First-principles data

DFT (PBEsol) predicts that Li6TaNbO8 (Pm) has a mass density of 4.138 g/cm^3, a mean nearest-neighbor separation of 1.894 Å, a cell parameter a of 4.824 Å, a unit-cell edge length b of 6.543 Å, a lattice constant c of 5.638 Å and a β (conventional cell) of 90.00 °.
r2SCAN meta-GGA predicts that Y6PdPtAg4 (I4/mmm) has a mass density of 7.641 g/cm^3, a mean nearest-neighbor separation of 3.074 Å, a cell parameter a of 5.046 Å, a lattice constant c of 21.62 Å, an average nearest-neighbor distance around Pt (CN = 8) of 3.034 Å and an average nearest-neighbor distance around Pd (CN = 8) of 3.034 Å.
DFT (PBEsol) gives Ga3Fe5N (I4mm) a mass density of 8.529 g/cm^3, a mean nearest-neighbor separation of 2.023 Å, a cell parameter a of 5.350 Å, a lattice constant c of 6.836 Å, a mean nearest-neighbor distance dNN(Fe) of 1.837 Å and a mean nearest-neighbor distance dNN(Ga) of 2.405 Å.
r2SCAN+D3(BJ) predicts that Ti2HfSnS8 (P-1) has a mass density of 4.282 g/cm^3, a mean nearest-neighbor separation of 2.461 Å, a cell parameter a of 6.791 Å, a unit-cell edge length b of 6.803 Å, a lattice constant c of 7.065 Å and an average nearest-neighbor distance around Sn (CN = 6) of 2.544 Å.
r2SCAN meta-GGA predicts that V2OH2F2 (C2/c) has a mass density of 3.434 g/cm^3, a mean nearest-neighbor separation of 1.843 Å, a cell parameter a of 12.67 Å, a unit-cell edge length b of 4.744 Å, a lattice constant c of 5.184 Å and a β (conventional cell) of 101.5 °.
r2SCAN meta-GGA predicts that RbGa2F7 (Cmmm) has a mass density of 4.705 g/cm^3, a mean nearest-neighbor separation of 2.009 Å, a cell parameter a of 6.119 Å, a unit-cell edge length b of 10.78 Å, a lattice constant c of 3.832 Å and an average nearest-neighbor distance around Ga (CN = 7) of 1.990 Å.
HSE06 hybrid DFT predicts that RbKH2I4 (I422) has a mass density of 3.473 g/cm^3, a mean nearest-neighbor separation of 2.380 Å, a cell parameter a of 8.155 Å, a lattice constant c of 9.120 Å, an average nearest-neighbor distance around K (CN = 8) of 3.804 Å and an average nearest-neighbor distance around Rb (CN = 8) of 3.804 Å.
r2SCAN meta-GGA predicts that Ge2Sb2Se5 (Cm) has a mass density of 5.420 g/cm^3, a mean nearest-neighbor separation of 2.621 Å, a cell parameter a of 12.74 Å, a unit-cell edge length b of 5.706 Å, a lattice constant c of 8.974 Å and a β (conventional cell) of 132.6 °.
r2SCAN meta-GGA gives Pd7CuAu (Cm) a mass density of 12.48 g/cm^3, a mean nearest-neighbor separation of 2.716 Å, a cell parameter a of 11.67 Å, a unit-cell edge length b of 3.867 Å, a lattice constant c of 6.239 Å and a β (conventional cell) of 108.1 °.
HSE06 hybrid DFT gives CuAg3Cd2Ge2S2Te6 (P1) a mass density of 5.697 g/cm^3, a mean nearest-neighbor separation of 2.495 Å, a cell parameter a of 7.500 Å, a unit-cell edge length b of 7.542 Å, a lattice constant c of 8.628 Å and an average nearest-neighbor distance around Cu (CN = 4) of 2.558 Å.
r2SCAN meta-GGA predicts that Y2GaSnGe (Cm) has a mass density of 6.190 g/cm^3, a mean nearest-neighbor separation of 2.836 Å, an average nearest-neighbor distance around Ge (CN = 9) of 2.977 Å and an average nearest-neighbor distance around Sn (CN = 9) of 3.048 Å.
r2SCAN meta-GGA predicts that Sc4Sb4Se3S (I4mm) has a mass density of 5.674 g/cm^3, a mean nearest-neighbor separation of 2.743 Å, a cell parameter a of 5.711 Å, a lattice constant c of 16.80 Å, an average nearest-neighbor distance around S (CN = 5) of 2.861 Å and an average nearest-neighbor distance around Se (CN = 5) of 2.883 Å.
r2SCAN meta-GGA predicts that In2Au6SnSb (Pmm2) has a mass density of 12.79 g/cm^3, a mean nearest-neighbor separation of 2.803 Å, a cell parameter a of 3.999 Å, a unit-cell edge length b of 5.643 Å, a lattice constant c of 9.502 Å and an average nearest-neighbor distance around Sn (CN = 8) of 2.974 Å.
HSE06 hybrid DFT predicts that Sr3CaO12 (C2) has a mass density of 3.685 g/cm^3, a mean nearest-neighbor separation of 1.695 Å, a cell parameter a of 13.58 Å, a unit-cell edge length b of 5.920 Å, a lattice constant c of 6.235 Å and a β (conventional cell) of 117.1 °.
r2SCAN meta-GGA gives Mg2Cd2TeS3 (Cm) a mass density of 3.912 g/cm^3, a mean nearest-neighbor separation of 2.512 Å, a cell parameter a of 14.01 Å, a unit-cell edge length b of 4.221 Å, a lattice constant c of 7.251 Å and a β (conventional cell) of 100.0 °.
DFT (PBEsol) predicts that ZrPtAl (P-62m) has a mass density of 9.958 g/cm^3, a mean nearest-neighbor separation of 2.666 Å, a cell parameter a of 6.815 Å, a lattice constant c of 3.897 Å and an average nearest-neighbor distance around Al (CN = 4) of 2.595 Å.
r2SCAN meta-GGA predicts that ZrTi3PdAu (I4/mmm) has a mass density of 8.488 g/cm^3, a mean nearest-neighbor separation of 2.821 Å, a cell parameter a of 4.446 Å, a lattice constant c of 21.31 Å, an average nearest-neighbor distance around Zr (CN = 13) of 2.994 Å and an average nearest-neighbor distance around Ti (CN = 13) of 2.993 Å.
r2SCAN meta-GGA predicts that HfZrTi2Te6 (Pm) has a mass density of 6.927 g/cm^3, a mean nearest-neighbor separation of 2.808 Å, a cell parameter a of 7.180 Å, a unit-cell edge length b of 3.958 Å, a lattice constant c of 9.866 Å and a β (conventional cell) of 104.8 °.
r2SCAN meta-GGA predicts that Ti4Pt2Si3Ge (Amm2) has a mass density of 8.206 g/cm^3, a mean nearest-neighbor separation of 2.453 Å, a cell parameter a of 3.827 Å, a unit-cell edge length b of 8.863 Å, a lattice constant c of 8.812 Å and an average nearest-neighbor distance around Si (CN = 9) of 2.567 Å.
r2SCAN meta-GGA predicts that Ta3V2Si (Cmmm) has a mass density of 11.94 g/cm^3, a mean nearest-neighbor separation of 2.698 Å, a cell parameter a of 4.293 Å, a unit-cell edge length b of 13.00 Å, a lattice constant c of 3.353 Å and an average nearest-neighbor distance around V (CN = 8) of 2.732 Å.
HSE06 hybrid DFT gives K2In2AsP (P-1) a mass density of 3.780 g/cm^3, a mean nearest-neighbor separation of 2.863 Å, a cell parameter a of 5.921 Å, a unit-cell edge length b of 8.473 Å, a lattice constant c of 8.909 Å and an average nearest-neighbor distance around P (CN = 3) of 2.652 Å.
r2SCAN meta-GGA predicts that Ru8SiGe3 (Pm) has a mass density of 10.73 g/cm^3, a mean nearest-neighbor separation of 2.484 Å, a cell parameter a of 5.338 Å, a unit-cell edge length b of 4.079 Å, a lattice constant c of 7.492 Å and a β (conventional cell) of 90.19 °.
r2SCAN meta-GGA predicts that Ta2Pt2SiGe (Pm) has a mass density of 14.95 g/cm^3, a mean nearest-neighbor separation of 2.525 Å, an average nearest-neighbor distance around Ge (CN = 11) of 2.799 Å and an average nearest-neighbor distance around Si (CN = 11) of 2.787 Å.
DFT (PBEsol) predicts that HfWPd2Si2 (Pmn2_1) has a mass density of 11.76 g/cm^3, a mean nearest-neighbor separation of 2.484 Å, a cell parameter a of 3.729 Å, a unit-cell edge length b of 6.416 Å, a lattice constant c of 7.450 Å and an average nearest-neighbor distance around W (CN = 15) of 2.957 Å.